Computed values

Q: What does HSEsol give for a sheet of Bi5SbTe9?
A: The ionization potential (IP) is 5.62 eV.

Task: estimate the PBEsol result for HfZrW2Mo2 (Imm2) (+1.5% biaxial strain in the (001) plane).
Answer: atomic volume 18.1 A^3/atom

Q: What does PET-OMat-S (machine-learned potential) give for tetragonal Nb-W-Ta compound NbW2Ta (P4mm)?
A: The Hill shear modulus is 70.48 GPa, the Young's modulus (Voigt–Reuss–Hill average) is 191.7 GPa, the elastic tensor component C11 is 346.5 GPa, the elastic tensor component C12 is 179.4 GPa, the elastic tensor component C13 is 170.9 GPa and the elastic tensor component C33 is 318.1 GPa.

Task: estimate the optB88-vdW result for rhombohedral Zr2Hf2CN3 (R-3m) (remark: doubtful: it includes the strain energy of another functional's geometry).
Answer: formation energy per atom -1.83 eV atom⁻¹

Q: What does LDA give for RhCo (R-3m)?
A: The density of states within about 0.4 eV of the Fermi energy is 1.391 states/eV per atom and the maximum site-projected spin moment is 1.648 μ_B.

Task: estimate the PET-OMAD-S (machine-learned potential) result for trigonal TiO2 (titanium oxide) (P3_221) (biaxial ε_∥ = -1.6%, (0001) plane).
Answer: lowest Γ-point phonon frequency excluding acoustic modes (imaginary reported as negative) 12.47 cm⁻¹

Q: What does LDA give for a 2D sheet of GeSb2SeTe3 (remark: doubtful)?
A: The EA is 4.47 eV.

Task: estimate the LDA result for trigonal Al3P2As (P3m1) (uniaxial strain ε = +0.75% along [0001]).
Answer: lowest Γ-point phonon frequency excluding acoustic modes (imaginary reported as negative) 78.87 cm⁻¹

Q: What does r2SCAN give for hexagonal AuCuGa2O4 (gold copper gallium oxide) (P-6m2) (under an applied pressure of 9 GPa)?
A: The atomic volume is 11.0 A^3/atom.

Task: estimate the PET-MAD-S 1.6 (machine-learned potential) result for Ru2PtAg (P3m1) (at 8 GPa).
Answer: atomic volume 14.3 A^3/atom

Q: What does PBE give for tetragonal GeBiSbTe4 (I-4m2) (under an applied pressure of 0.5 GPa)?
A: The ΔV/V is -1.241 %.

Q: What does optB88-vdW give for trigonal Zr-Ta compound Zr2Ta (P3m1)?
A: The density of states within about 0.4 eV of the Fermi energy is 1.484 states/eV per atom.